With TASK, we obtain for tetragonal sodium beryllium arsenide NaBeAs (P4/nmm, #129) a hole eff. mass (directional harmonic avg.) of 0.364 m0.
Calculations on orthorhombic Cl6NO2Sb (Cmmm, #65) with rev-vdW-DF2 (remark: doubtful) yield a hole eff. mass (directional harmonic avg.) of 1.710 m0.
Calculations on InAlW2O8 (P-3m1) with EV93 (remark: doubtful) yield a hole eff. mass (directional harmonic avg.) of 3.307 m0.
With PBEsol, we obtain for orthorhombic LiNOZr (Pmmn, #59) (remark: doubtful) a hole eff. mass (directional harmonic avg.) of 0.456 m0.
With r2SCAN, we obtain for LaAlAs2O6 (R-3) a hole eff. mass (directional harmonic avg.) of 2.012 m0.
With AK13, we obtain for monoclinic Cs2Pb2STe2 (C2/m, #12) (remark: doubtful) a hole eff. mass (directional harmonic avg.) of 1.228 m0.
Calculations on In2PbZrO6 (R3) with r2SCAN yield a hole eff. mass (directional harmonic avg.) of 2.489 m0 and a median of the energy distribution of optical transitions of 7.037 eV.
Calculations on C12H14N4O6Zn (P-1) (at 0.5 GPa) with SG4 (remark: doubtful) yield a hole eff. mass (directional harmonic avg.) of 2.742 m0.
With HSE06, we obtain for tetragonal BaCuPS4 (I-4, #82) (remark: doubtful) a hole eff. mass (directional harmonic avg.) of 2.545 m0.
Calculations on orthorhombic strontium hafnium selenide SrHfSe3 (Amm2, #38) with WC (remark: doubtful: the gap is so narrow that the bands may be inverted) yield a hole eff. mass (directional harmonic avg.) of 0.616 m0.
With vdW-DF-cx, we obtain for C3H3IO2 (Cmce) (at 0.5 GPa) (remark: doubtful) a hole eff. mass (directional harmonic avg.) of 2.720 m0.
With r2SCAN, we obtain for wurtzite BeSe a hole eff. mass (directional harmonic avg.) of 0.461 m0.